Relaxed structures from a DFT study of interstitial H near the interface of HfSiO4 on Si(001)

They can include metastable forms and reference structures, such as a clean host or a free molecule. Learned potentials proposed many of the starting structures, and made any amorphous part.

A periodic cell (H5Hf19O88Si123, charge -1), relaxed in r2SCAN:
235
Lattice="10.8885 0 0 0 10.8885 0 -1.2979 0.0441 32.6726" pbc="T T T"
O 9.259 1.457 0.138
O 1.217 3.965 0.061
O 3.602 6.842 0.063
Si 4.836 5.799 0.428
Si 5.636 10.272 0.433
Si 0.261 5.25 0.453
Si 8.116 2.527 0.632
Si 7.444 8.679 0.617
Si 10.362 0.374 0.686
Si 2.293 2.913 0.746
Si 2.56 7.951 0.719
Si 9.338 4.211 1.729
Si 6.489 1.266 1.759
Si 6.461 6.902 1.786
Si 3.851 9.56 1.844
Si 3.856 4.181 1.901
Si 9.199 9.598 1.88
Si 1.053 1.442 2.041
Si 1.113 6.755 2.056
Si 5.203 2.716 3.148
Si 7.899 5.52 3.085
Si 2.479 0.027 3.227
Si 10.57 8.203 3.22
Si 7.864 0.057 3.276
Si 10.591 2.876 3.287
Si 5.134 8.183 3.274
Si 2.516 5.46 3.383
Si 6.574 4.119 4.496
Si 3.817 1.417 4.576
Si 9.233 1.457 4.6
Si 9.201 6.849 4.564
Si 1.091 9.557 4.569
Si 6.508 9.565 4.618
Si 1.089 4.133 4.684
Si 3.832 6.863 4.693
Si 10.623 0.066 5.917
Si 5.228 5.465 5.937
Si 5.155 0.057 5.961
Si 2.454 2.744 5.983
Si 7.887 2.802 5.955
Si 10.585 5.521 5.962
Si 2.433 8.23 5.988
Si 7.872 8.202 5.963
Si 1.083 1.391 7.338
Si 6.525 1.428 7.304
Si 3.833 4.133 7.296
Si 9.247 4.148 7.338
Si 6.539 6.835 7.347
Si 1.061 6.87 7.324
Si 3.796 9.594 7.346
Si 9.258 9.587 7.281
Si 7.891 0.051 8.644
Si 2.454 5.501 8.642
Si 2.438 0.052 8.721
Si -0.278 2.773 8.689
Si 5.178 2.788 8.668
Si 7.898 5.493 8.723
Si -0.287 8.238 8.67
Si 5.161 8.212 8.695
Si 3.83 1.442 10.032
Si 9.22 1.406 10.033
Si 1.116 4.148 10.022
Si 3.78 6.851 10.049
Si 6.547 9.587 10.038
Si 6.515 4.13 10.071
Si 9.259 6.887 10.052
Si 1.068 9.56 10.062
Si -0.315 0.036 11.384
Si 5.189 0.084 11.382
Si 7.855 2.74 11.425
Si 2.5 2.817 11.391
Si -0.239 5.523 11.371
Si 5.146 5.505 11.417
Si 2.429 8.205 11.435
Si 7.885 8.221 11.428
Si 1.108 1.412 12.634
Si 9.252 4.16 12.663
Si 3.841 9.602 12.715
Si 3.835 4.153 12.841
Si 1.081 6.838 12.831
Si 6.495 6.867 12.781
Si 9.23 9.588 12.809
Si 6.487 1.401 12.857
Si -0.237 2.786 13.924
Si 2.449 0.077 14.008
Si 7.85 5.433 14.054
Si 5.154 8.274 14.148
Si 2.49 5.521 14.219
Si -0.324 8.194 14.168
Si 7.835 10.894 14.214
Si 5.173 2.803 14.27
Si 9.297 1.489 15.295
Si 1.053 4.07 15.405
Si 9.07 6.863 15.44
Si 1.152 9.59 15.396
Si 3.672 1.414 15.52
Si 6.566 4.206 15.61
Si 3.926 6.866 15.575
Si 6.521 9.505 15.684
Si -0.145 0.218 16.592
Si -0.512 5.329 16.564
Si 8.314 3.021 16.782
Si 2.74 8.514 16.797
Si 4.897 10.791 16.822
Si 1.988 2.471 16.88
Si 5.557 5.88 16.942
Si 7.256 7.525 16.883
O 9.359 4.226 17.241
O 0.885 1.289 17.372
O 3.835 9.647 17.529
H 4.983 2.924 17.626
H 9.967 10.358 17.612
O 0.317 6.188 17.671
H 4.827 3.622 17.838
O 5.376 0.767 18.141
O 8.186 2.088 18.099
O 2.074 8.212 18.277
O 2.312 3.016 18.373
O 7.668 7.608 18.489
Hf 0.578 7.173 19.298
O 3.143 0.654 19.619
Si 4.779 0.992 19.621
O -0.329 0.467 19.84
O 9.916 8.571 19.782
Hf 3.187 9.414 19.835
Hf 8.817 1.746 19.94
Hf 1.493 2.101 19.962
O 9.797 5.895 20.009
O 4.144 7.743 20.109
O -0.143 3.265 20.151
O 4.322 5.041 20.249
O 7.494 0.406 20.307
O 5.085 2.428 20.271
O 1.935 6.256 20.319
Hf 8.235 7.313 20.334
O 1.272 9.245 20.329
O 8.3 3.651 20.469
Si -0.231 9.858 20.504
O 5.188 10.531 20.489
Si 9.695 4.401 20.723
Si 3.508 6.368 20.726
Si 4.223 3.616 21.007
O 2.683 3.164 21.088
O 7.593 9 21.274
Si 6.612 10.369 21.441
O 7.037 6.239 21.657
O 1.372 0.955 21.895
O 9.322 1.669 22.112
O 3.159 9.762 22.054
O -0.627 9.912 22.069
O 9.951 4.741 22.299
O 3.606 6.566 22.313
O 9.284 7.372 22.362
O 4.88 3.89 22.503
O 5.731 9.245 22.613
Si 2.655 0.294 22.709
O 6.904 0.567 22.662
O 3.823 1.353 22.93
Si 8.005 1.675 23.121
Si 9.647 6.042 23.225
Hf 7.335 8.006 23.187
Hf -0.193 0.409 23.305
Hf 6.536 5.057 23.302
Hf 4.11 8.199 23.3
O 7.305 3.108 23.371
O 5.723 6.965 23.893
O 2.061 7.998 24.017
O 8.235 5.893 24.057
O 1.843 10.903 24.103
Hf 4.58 2.682 24.189
O 0.028 6.182 24.197
O 8.89 1.003 24.357
O 7.834 9.133 24.67
Si 1.331 6.822 24.882
O 5.679 1.305 25.02
O -0.242 10.028 24.956
O 5.618 4.39 25.173
O 2.437 5.673 25.212
O 3.962 9.207 25.161
O 3.017 3.12 25.326
Hf 1.733 9.44 25.711
Hf 8.853 10.326 25.785
Si 2.532 4.395 26.201
O 0.96 7.684 26.204
Si 5.907 1.1 26.582
Si 4.524 9.269 26.683
O 7.443 0.683 26.925
O 1.073 4.281 26.931
O -1.055 1.191 26.95
O 5.655 8.169 27.06
O 5.058 10.73 27.082
Hf 5.713 4.426 27.197
O 1.212 10.642 27.212
O 5.624 2.497 27.311
O 3.59 4.619 27.444
O 8.986 9.188 27.407
O 3.163 9.101 27.529
O 7.632 4.722 27.727
Si 0.212 0.785 27.812
O 1.134 2.025 28.396
O 5.197 6.149 28.642
Si 5.806 7.657 28.617
Hf 8.412 1.105 28.674
Hf 0.605 4.106 28.776
O 9.575 3.219 28.885
Si 8.479 8.903 28.903
Si 8.652 4.612 28.978
O 7.391 7.689 28.994
O 3.538 0.854 29.058
O -0.918 5.624 29.052
O -0.583 0.308 29.179
O 7.845 10.277 29.471
Si 2.312 1.707 29.576
O 5.252 3.813 29.552
O 1.625 5.729 29.635
O 4.915 8.571 29.588
Hf 3.689 5.055 29.692
Hf 3.356 9.784 29.653
O 7.184 2.087 29.786
O -1.081 8.52 29.821
O 2.412 3.32 29.89
O 1.622 8.788 29.923
O 7.728 4.568 30.322
Si 6.556 3.413 30.428
Hf 0.186 7.031 30.393
O 1.577 0.689 30.613
Hf 0.201 10.116 30.74
O 3.983 5.408 31.582
O 3.859 10.277 31.553
O -0.943 6.118 31.717
H 6.574 8.319 31.922
O 6.125 3.213 31.964
O -1.037 10.813 32.042
O 0.408 8.443 32.055
H 1.702 2.255 32.328

A periodic cell (H5Hf19O88Si123, charge -1), relaxed in r2SCAN:
235
Lattice="10.8885 0 0 0 10.8885 0 -1.2979 0.0441 32.6726" pbc="T T T"
O 9.271 1.443 0.136
O 1.231 3.948 0.059
O 3.615 6.828 0.062
Si 4.848 5.783 0.426
Si 5.647 10.255 0.433
Si 0.273 5.232 0.452
Si 8.128 2.512 0.63
Si 7.457 8.663 0.616
Si 10.373 0.359 0.687
Si 2.307 2.896 0.743
Si 2.571 7.935 0.716
Si 9.352 4.193 1.73
Si 6.504 1.249 1.757
Si 6.476 6.884 1.784
Si 3.865 9.541 1.844
Si 3.871 4.163 1.898
Si 9.213 9.581 1.878
Si 1.068 1.424 2.039
Si 1.128 6.737 2.054
Si 5.219 2.699 3.145
Si 7.915 5.504 3.085
Si 2.495 0.01 3.226
Si 10.586 8.186 3.217
Si 7.88 0.04 3.274
Si 10.608 2.858 3.287
Si 5.151 8.164 3.274
Si 2.532 5.443 3.38
Si 6.59 4.099 4.495
Si 3.836 1.399 4.574
Si 9.251 1.438 4.598
Si 9.22 6.832 4.562
Si 1.109 9.538 4.567
Si 6.527 9.547 4.616
Si 1.108 4.116 4.682
Si 3.849 6.841 4.693
Si 10.642 0.047 5.916
Si 5.245 5.442 5.941
Si 5.175 0.04 5.96
Si 2.474 2.726 5.98
Si 7.907 2.784 5.954
Si 10.606 5.505 5.96
Si 2.453 8.212 5.987
Si 7.895 8.187 5.96
Si 1.105 1.372 7.333
Si 6.548 1.408 7.304
Si 3.851 4.107 7.305
Si 9.269 4.131 7.335
Si 6.562 6.816 7.338
Si 1.084 6.852 7.325
Si 3.819 9.575 7.344
Si 9.281 9.568 7.283
Si 7.914 0.033 8.645
Si 2.474 5.482 8.647
Si 2.461 0.035 8.716
Si -0.253 2.755 8.683
Si 5.203 2.762 8.676
Si 7.92 5.481 8.715
Si -0.261 8.22 8.674
Si 5.189 8.19 8.686
Si 3.855 1.409 10.04
Si 9.248 1.391 10.028
Si 1.132 4.127 10.026
Si 3.812 6.832 10.044
Si 9.278 6.869 10.05
Si 6.575 9.556 10.034
Si 6.54 4.12 10.065
Si 1.097 9.546 10.063
Si -0.291 0.02 11.384
Si 5.212 0.032 11.387
Si 7.881 2.731 11.411
Si 2.529 2.799 11.389
Si -0.234 5.501 11.373
Si 5.177 5.492 11.42
Si 2.464 8.185 11.428
Si 7.918 8.207 11.436
Si 1.137 1.394 12.629
Si 9.26 4.143 12.684
Si 3.878 9.548 12.749
Si 6.523 1.371 12.813
Si 3.862 4.14 12.839
Si 1.099 6.828 12.799
Si 6.528 6.85 12.791
Si 9.261 9.579 12.82
Si -0.194 2.779 13.924
Si 2.48 0.059 14.004
Si 7.891 5.451 14.09
Si 5.201 2.74 14.223
Si 2.488 5.518 14.191
Si -0.281 8.173 14.162
Si 5.238 8.26 14.203
Si 7.857 10.9 14.208
Si 9.354 1.462 15.279
Si 1.081 4.071 15.406
Si 1.185 9.579 15.392
Si 3.7 1.397 15.507
Si 9.099 6.904 15.474
Si 6.631 4.076 15.57
Si 3.894 6.869 15.571
Si 6.611 9.517 15.73
Si -0.097 0.208 16.595
Si -0.491 5.334 16.556
Si 8.389 2.98 16.772
Si 5.128 5.337 16.834
Si 2.763 8.531 16.812
Si 4.934 10.795 16.815
Si 2.04 2.478 16.882
Si 7.214 7.458 16.868
H 4.053 4.275 17.019
O 9.388 4.217 17.231
O 0.924 1.293 17.369
O 3.871 9.647 17.536
H 10.021 10.357 17.622
O 0.352 6.169 17.674
O 5.352 0.839 18.114
O 8.224 2.063 18.09
H 5.489 5.669 18.23
O 2.087 8.216 18.281
O 2.352 2.992 18.393
O 7.579 7.486 18.5
Hf 0.568 7.176 19.292
O 3.132 0.644 19.621
Si 4.763 1.006 19.601
O -0.331 0.464 19.837
O 9.89 8.568 19.756
Hf 3.181 9.413 19.849
Hf 8.821 1.741 19.943
Hf 1.486 2.088 19.956
O 9.796 5.892 19.999
O -0.147 3.258 20.14
O 4.131 7.735 20.131
O 5.062 2.449 20.24
O 7.498 0.397 20.296
O 4.285 5.045 20.264
O 1.908 6.268 20.342
Hf 8.216 7.289 20.326
O 1.253 9.234 20.322
O 8.299 3.649 20.459
Si -0.25 9.848 20.491
O 5.185 10.54 20.464
Si 9.695 4.397 20.713
Si 3.478 6.37 20.754
Si 4.198 3.614 21.009
O 2.663 3.151 21.102
O 7.577 8.986 21.256
Si 6.606 10.364 21.422
O 7.023 6.225 21.658
O 1.362 0.943 21.894
O 3.15 9.756 22.05
O 9.318 1.664 22.113
O -0.647 9.903 22.057
O 9.95 4.737 22.289
O 3.585 6.555 22.339
O 9.274 7.364 22.359
O 4.872 3.88 22.499
O 6.899 0.557 22.648
O 5.72 9.241 22.599
Si 2.647 0.288 22.709
O 3.819 1.342 22.928
Si 7.997 1.663 23.118
Si 9.642 6.034 23.22
Hf 7.327 8.002 23.175
Hf -0.201 0.393 23.298
Hf 6.532 5.048 23.304
Hf 4.108 8.195 23.305
O 7.294 3.095 23.368
O 5.72 6.963 23.891
O 2.054 7.995 24.019
O 8.232 5.876 24.053
O 1.837 10.893 24.103
Hf 4.58 2.671 24.184
O 0.023 6.176 24.192
O 8.88 0.987 24.352
O 7.827 9.122 24.663
Si 1.326 6.814 24.88
O 5.681 1.295 25.016
O -0.248 10.014 24.951
O 5.615 4.383 25.171
O 2.433 5.664 25.21
O 3.96 9.198 25.162
O 3.019 3.112 25.322
Hf 1.729 9.429 25.71
Hf 8.848 10.311 25.782
Si 2.532 4.386 26.198
O 0.955 7.673 26.204
Si 5.907 1.089 26.578
Si 4.523 9.259 26.684
O 7.441 0.667 26.924
O -1.057 1.177 26.948
O 1.074 4.268 26.929
O 5.655 8.161 27.06
O 5.053 10.723 27.077
Hf 5.714 4.415 27.195
O 1.208 10.627 27.213
O 5.628 2.486 27.307
O 3.591 4.607 27.441
O 8.985 9.173 27.404
O 3.162 9.089 27.53
O 7.634 4.712 27.724
Si 0.209 0.773 27.811
O 1.134 2.011 28.393
O 5.197 6.138 28.639
Si 5.807 7.646 28.616
Hf 8.411 1.091 28.672
Hf 0.607 4.093 28.774
O 9.576 3.207 28.881
Si 8.48 8.889 28.901
Si 8.654 4.6 28.974
O -0.915 5.612 29.049
O 7.391 7.675 28.992
O 3.543 0.842 29.055
O -0.584 0.297 29.179
O 7.846 10.262 29.469
Si 2.315 1.693 29.572
O 5.255 3.8 29.551
O 1.628 5.715 29.634
O 4.916 8.56 29.587
Hf 3.691 5.041 29.691
Hf 3.358 9.772 29.654
O 7.186 2.074 29.786
O -1.079 8.506 29.818
O 2.415 3.306 29.886
O 1.625 8.772 29.921
O 7.731 4.556 30.319
Si 6.56 3.401 30.427
Hf 0.189 7.016 30.391
O 1.582 0.67 30.606
Hf 0.204 10.1 30.735
O 3.991 5.393 31.579
O 3.864 10.264 31.554
O -0.935 6.101 31.715
H 6.586 8.303 31.92
O 6.134 3.201 31.964
O -1.027 10.797 32.042
O 0.416 8.427 32.053
H 1.715 2.237 32.325

A periodic cell (H5Hf19O88Si123, charge -1), relaxed in r2SCAN:
235
Lattice="10.8885 0 0 0 10.8885 0 -1.2979 0.0441 32.6726" pbc="T T T"
O 9.249 1.431 0.129
O 1.209 3.937 0.051
O 3.592 6.815 0.055
Si 0.253 5.221 0.448
Si 4.827 5.773 0.424
Si 5.631 10.245 0.434
Si 8.108 2.501 0.627
Si 7.437 8.651 0.611
Si 10.351 0.349 0.683
Si 2.284 2.885 0.738
Si 2.553 7.923 0.717
Si 9.332 4.182 1.725
Si 6.485 1.237 1.754
Si 6.455 6.873 1.78
Si 3.846 9.529 1.84
Si 3.849 4.152 1.891
Si 9.193 9.569 1.872
Si 1.046 1.414 2.034
Si 1.107 6.724 2.051
Si 5.196 2.686 3.137
Si 7.892 5.491 3.078
Si 10.563 8.174 3.212
Si 2.472 10.885 3.217
Si 7.859 0.025 3.27
Si 10.585 2.847 3.282
Si 5.129 8.151 3.269
Si 2.51 5.428 3.376
Si 6.567 4.086 4.486
Si 3.812 1.386 4.562
Si 9.228 1.425 4.593
Si 9.195 6.819 4.555
Si 1.086 9.525 4.559
Si 6.504 9.533 4.611
Si 1.085 4.102 4.677
Si 3.827 6.828 4.687
Si 5.15 0.028 5.949
Si 10.619 0.033 5.909
Si 7.88 2.771 5.944
Si 5.222 5.427 5.931
Si 2.45 2.708 5.97
Si 10.58 5.492 5.951
Si 2.428 8.199 5.977
Si 7.869 8.17 5.955
Si 1.082 1.357 7.327
Si 6.522 1.393 7.293
Si 3.826 4.092 7.288
Si 9.243 4.116 7.323
Si 1.058 6.839 7.314
Si 6.535 6.799 7.334
Si 3.792 9.565 7.332
Si 9.257 9.553 7.273
Si 7.891 0.019 8.632
Si 2.449 5.465 8.628
Si 2.435 0.017 8.712
Si -0.279 2.743 8.669
Si 5.172 2.744 8.659
Si 7.896 5.459 8.71
Si -0.286 8.208 8.664
Si 5.157 8.179 8.671
Si 3.826 1.399 10.03
Si 9.233 1.371 10.016
Si 1.11 4.111 10.008
Si 3.772 6.827 10.024
Si 9.259 6.852 10.04
Si 6.545 9.547 10.016
Si 6.51 4.092 10.05
Si 1.066 9.53 10.061
Si -0.297 0.024 11.386
Si 5.179 0.015 11.369
Si 7.857 2.7 11.394
Si 2.482 2.773 11.379
Si -0.242 5.49 11.361
Si 5.141 5.481 11.38
Si 2.434 8.175 11.428
Si 7.893 8.198 11.411
Si 9.256 4.111 12.642
Si 1.152 1.347 12.668
Si 6.499 6.833 12.744
Si 3.803 9.585 12.733
Si 6.493 1.345 12.803
Si 3.829 4.13 12.789
Si 1.075 6.814 12.82
Si 9.241 9.565 12.794
Si -0.232 2.738 13.905
Si 7.878 5.419 14.02
Si 2.595 0.171 14.1
Si 5.156 8.241 14.109
Si 5.19 2.774 14.154
Si 2.467 5.468 14.195
Si -0.295 8.205 14.169
Si 7.842 10.866 14.199
Si 9.316 1.444 15.293
Si 1.206 9.628 15.343
Si 1.018 4.041 15.393
Si 9.089 6.857 15.415
Si 6.618 4.089 15.518
Si 3.857 6.874 15.54
Si 6.493 9.49 15.657
Si 3.917 1.742 15.858
Si -0.112 0.186 16.593
Si -0.523 5.313 16.555
Si 5.635 5.87 16.683
Si 8.344 2.976 16.775
Si 2.724 8.547 16.791
Si 1.952 2.487 16.916
H 4.651 2.708 16.858
Si 7.309 7.556 16.868
Si 4.929 10.803 16.868
O 9.35 4.21 17.237
O 0.873 1.275 17.407
O 3.829 9.652 17.525
H 10 10.3 17.596
O 0.298 6.172 17.669
O 8.184 2.07 18.103
H 5.278 5.501 18.076
O 5.482 0.638 18.236
O 2.056 8.213 18.264
O 2.23 3.072 18.409
O 7.613 7.551 18.494
Hf 0.558 7.173 19.284
O 3.152 0.66 19.6
Si 4.796 0.981 19.645
O -0.361 0.461 19.846
O 9.888 8.564 19.779
Hf 3.167 9.423 19.839
Hf 8.795 1.739 19.955
Hf 1.472 2.099 19.969
O 9.777 5.889 20.014
O 4.121 7.74 20.092
O 5.075 2.453 20.227
O -0.169 3.251 20.172
O 4.293 5.048 20.248
O 7.473 0.405 20.345
O 1.908 6.264 20.319
O 1.249 9.249 20.312
Hf 8.216 7.302 20.353
O 8.276 3.648 20.476
Si -0.257 9.852 20.503
O 5.155 10.55 20.578
Si 9.674 4.395 20.731
Si 3.479 6.375 20.727
Si 4.207 3.616 20.996
O 2.674 3.15 21.102
O 7.564 8.988 21.288
Si 6.594 10.365 21.48
O 7.02 6.225 21.659
O 1.359 0.936 21.901
O 9.315 1.659 22.125
O 3.13 9.737 22.06
O -0.642 9.897 22.071
O 9.93 4.735 22.306
O 3.585 6.567 22.311
O 9.265 7.363 22.364
O 4.875 3.876 22.492
Si 2.642 0.275 22.716
O 6.904 0.552 22.704
O 5.716 9.235 22.65
O 3.814 1.331 22.927
Si 8.005 1.666 23.142
Si 9.629 6.035 23.232
Hf 7.317 7.989 23.204
Hf -0.201 0.391 23.311
Hf 6.522 5.038 23.31
Hf 4.094 8.187 23.316
O 7.304 3.1 23.384
O 5.703 6.943 23.899
O 2.045 7.984 24.029
O 8.216 5.891 24.062
O 1.834 10.89 24.113
Hf 4.561 2.667 24.183
O 0.009 6.176 24.204
O 8.894 0.997 24.373
O 7.825 9.117 24.681
Si 1.314 6.808 24.892
O 5.657 1.298 25.025
O -0.251 10.008 24.96
O 5.601 4.373 25.171
O 2.419 5.655 25.213
O 3.947 9.195 25.17
O 2.999 3.104 25.32
Hf 1.722 9.423 25.722
Hf 8.846 10.311 25.794
Si 2.516 4.376 26.201
O 0.948 7.667 26.217
Si 5.895 1.087 26.585
Si 4.513 9.255 26.69
O 7.431 0.668 26.925
O 1.059 4.26 26.932
O -1.067 1.172 26.958
O 5.644 8.155 27.062
O 5.047 10.717 27.086
Hf 5.701 4.41 27.199
O 1.195 10.618 27.226
O 5.617 2.483 27.316
O 3.577 4.598 27.441
O 8.976 9.171 27.412
O 3.152 9.086 27.534
O 7.621 4.707 27.726
Si 0.198 0.766 27.823
O 1.123 2.006 28.399
O 5.183 6.132 28.637
Si 5.794 7.64 28.618
Hf 8.397 1.086 28.679
Hf 0.592 4.086 28.778
O 9.562 3.201 28.886
Si 8.466 8.884 28.908
Si 8.639 4.595 28.977
O -0.929 5.605 29.049
O 7.378 7.668 28.995
O 3.532 0.838 29.057
O -0.599 0.293 29.189
O 5.242 3.797 29.549
O 7.83 10.257 29.473
Si 2.305 1.687 29.576
O 1.614 5.708 29.634
O 4.903 8.553 29.589
Hf 3.676 5.036 29.691
Hf 3.344 9.767 29.658
O 7.17 2.069 29.788
O -1.093 8.5 29.823
O 2.402 3.3 29.891
O 1.612 8.763 29.925
O 7.716 4.551 30.32
Si 6.544 3.397 30.428
Hf 0.175 7.01 30.394
O 1.573 0.66 30.607
Hf 0.192 10.092 30.741
O 3.976 5.386 31.578
O 3.851 10.257 31.554
O -0.953 6.093 31.713
H 6.565 8.292 31.914
O 6.113 3.194 31.963
O -1.045 10.789 32.04
O 0.397 8.418 32.056
H 1.692 2.225 32.32

A periodic cell (H5Hf19O88Si123, charge +1), relaxed in r2SCAN:
235
Lattice="10.8885 0 0 0 10.8885 0 -1.2979 0.0441 32.6726" pbc="T T T"
O 9.237 1.442 0.133
O 1.195 3.946 0.054
O 3.588 6.823 0.063
Si 0.245 5.235 0.444
Si 4.823 5.783 0.429
Si 5.627 10.258 0.443
Si 8.097 2.514 0.623
Si 7.429 8.662 0.611
Si 10.343 0.362 0.679
Si 2.272 2.894 0.733
Si 2.551 7.934 0.723
Si 9.321 4.198 1.717
Si 6.474 1.253 1.755
Si 6.445 6.888 1.782
Si 3.839 9.543 1.844
Si 3.836 4.161 1.889
Si 9.184 9.582 1.867
Si 1.034 1.428 2.033
Si 1.097 6.736 2.051
Si 5.181 2.699 3.134
Si 7.881 5.503 3.072
Si 2.459 0.011 3.214
Si 10.551 8.186 3.205
Si 7.849 0.038 3.263
Si 10.571 2.863 3.273
Si 5.119 8.165 3.268
Si 2.498 5.439 3.371
Si 6.551 4.102 4.476
Si 9.181 6.833 4.547
Si 1.07 9.54 4.55
Si 3.796 1.401 4.559
Si 9.214 1.442 4.581
Si 6.492 9.549 4.605
Si 1.069 4.117 4.669
Si 3.812 6.843 4.679
Si 5.134 0.041 5.94
Si 10.601 0.048 5.893
Si 7.863 2.786 5.93
Si 5.207 5.443 5.92
Si 10.564 5.506 5.941
Si 7.853 8.184 5.946
Si 2.431 2.724 5.963
Si 2.41 8.213 5.964
Si 1.058 1.371 7.313
Si 6.505 1.411 7.278
Si 3.809 4.112 7.275
Si 9.22 4.133 7.308
Si 6.514 6.816 7.323
Si 1.039 6.856 7.299
Si 3.772 9.578 7.318
Si 9.239 9.571 7.258
Si 7.868 0.033 8.613
Si 5.157 2.765 8.642
Si 2.429 5.484 8.611
Si -0.306 8.225 8.645
Si 2.412 0.031 8.691
Si -0.309 2.755 8.652
Si 7.875 5.476 8.695
Si 5.134 8.194 8.662
Si 3.804 1.418 9.998
Si 9.198 1.386 9.999
Si 1.079 4.132 9.978
Si 6.491 4.112 10.039
Si 3.75 6.838 10.016
Si 9.233 6.874 10.018
Si 1.046 9.546 10.04
Si 6.521 9.567 9.999
Si 5.156 0.047 11.345
Si 2.457 2.795 11.335
Si -0.266 5.513 11.33
Si -0.338 0.026 11.356
Si 7.828 2.716 11.386
Si 5.121 5.492 11.376
Si 2.401 8.184 11.412
Si 7.866 8.216 11.391
Si 1.094 1.392 12.605
Si 9.245 4.124 12.612
Si 6.464 6.864 12.734
Si 3.814 9.575 12.698
Si 6.458 1.368 12.799
Si 3.769 4.157 12.768
Si 1.039 6.825 12.8
Si 9.206 9.581 12.778
Si -0.217 2.798 13.894
Si 2.424 0.053 13.988
Si 7.89 5.455 13.976
Si 5.049 2.724 14.15
Si -0.35 8.194 14.143
Si 5.15 8.272 14.132
Si 2.438 5.504 14.183
Si 7.79 10.87 14.18
Si 9.331 1.428 15.191
Si 6.37 4.273 15.321
Si 1.05 4.059 15.416
Si 9.064 6.853 15.432
Si 1.127 9.576 15.379
Si 3.633 1.39 15.51
Si 3.793 6.931 15.531
Si 6.5 9.513 15.691
H 7.097 3.362 16.442
Si -0.158 0.191 16.574
Si -0.499 5.341 16.564
Si 5.553 5.959 16.707
Si 2.694 8.572 16.833
Si 4.882 10.81 16.829
Si 1.982 2.452 16.895
Si 8.616 2.825 16.87
Si 7.306 7.568 16.908
O 9.336 4.229 17.223
O 0.845 1.293 17.318
O 3.827 9.665 17.507
H 9.928 10.36 17.591
O 0.308 6.204 17.665
H 5.214 5.413 18.044
O 5.359 0.824 18.119
O 8.39 1.924 18.136
O 2.03 8.254 18.291
O 2.348 2.955 18.384
O 7.629 7.528 18.51
Hf 0.586 7.155 19.334
O 3.158 0.634 19.638
Si 4.792 0.991 19.625
O 9.921 8.553 19.796
O -0.266 0.415 19.876
Hf 1.544 2.099 20.047
O 9.817 5.865 20.013
O 4.163 7.726 20.035
Hf 3.195 9.414 19.953
Hf 8.896 1.67 20.065
O 5.106 2.439 20.242
O -0.094 3.248 20.19
O 7.525 0.368 20.333
O 4.377 5.039 20.253
O 1.978 6.219 20.281
O 8.342 3.6 20.442
Hf 8.243 7.275 20.392
O 1.28 9.147 20.42
O 5.212 10.53 20.489
Si -0.21 9.808 20.56
Si 9.717 4.375 20.738
Si 3.543 6.365 20.71
Si 4.279 3.621 21.029
O 2.733 3.184 21.121
O 7.603 8.973 21.293
Si 6.626 10.347 21.475
O 7.059 6.205 21.668
O 1.406 0.942 21.927
O 3.187 9.759 22.08
O -0.622 9.896 22.113
O 9.354 1.649 22.156
O 9.944 4.719 22.312
O 3.633 6.596 22.285
O 9.307 7.35 22.351
O 4.931 3.877 22.52
O 5.744 9.237 22.627
O 6.93 0.56 22.68
Si 2.686 0.291 22.757
O 3.855 1.349 22.936
Si 8.032 1.653 23.172
Si 9.671 6.03 23.237
Hf 7.36 7.991 23.222
Hf -0.161 0.372 23.375
O 7.369 3.105 23.399
Hf 6.57 5.024 23.367
Hf 4.146 8.177 23.358
O 5.744 6.951 23.917
O 2.101 7.982 24.041
O 8.261 5.914 24.076
O 1.871 10.889 24.142
Hf 4.582 2.678 24.23
O 0.062 6.177 24.183
O 8.922 0.977 24.389
O 7.852 9.136 24.674
Si 1.361 6.803 24.894
O 5.694 1.299 25.028
O -0.22 9.998 24.99
O 5.63 4.376 25.18
O 2.458 5.643 25.207
O 3.996 9.205 25.182
O 3.013 3.093 25.348
Hf 1.769 9.409 25.769
Hf 8.873 10.299 25.836
Si 2.531 4.377 26.218
O 0.984 7.652 26.221
Si 5.923 1.091 26.595
Si 4.551 9.264 26.709
O 7.456 0.666 26.934
O 1.068 4.276 26.935
O -1.045 1.159 26.96
O 5.68 8.167 27.084
O 5.065 10.731 27.097
Hf 5.717 4.421 27.241
O 5.638 2.491 27.31
O 1.208 10.605 27.253
O 8.98 9.139 27.426
O 3.59 4.605 27.453
O 3.173 9.087 27.528
O 7.633 4.722 27.745
Si 0.217 0.769 27.837
O 1.141 2.013 28.396
Si 5.808 7.65 28.645
Hf 8.413 1.1 28.696
O 5.185 6.148 28.652
Hf 0.604 4.094 28.784
O 9.573 3.207 28.891
Si 8.475 8.883 28.931
Si 8.655 4.603 28.995
O 7.387 7.67 29.037
O 3.55 0.847 29.059
O -0.913 5.612 29.063
O -0.586 0.308 29.202
O 5.261 3.815 29.534
O 7.845 10.266 29.476
Si 2.323 1.696 29.578
O 1.627 5.716 29.64
O 4.908 8.572 29.599
Hf 3.678 5.048 29.704
Hf 3.35 9.783 29.674
O 7.174 2.076 29.795
O -1.078 8.513 29.838
O 2.416 3.308 29.896
O 1.621 8.77 29.934
O 7.731 4.553 30.338
Si 6.551 3.406 30.431
Hf 0.189 7.022 30.401
O 1.591 0.666 30.606
Hf 0.203 10.104 30.752
O 3.982 5.391 31.59
O 3.85 10.271 31.566
O -0.952 6.113 31.718
H 6.552 8.302 31.915
O 6.1 3.203 31.961
O -1.043 10.807 32.043
O 0.4 8.435 32.066
H 1.678 2.229 32.318
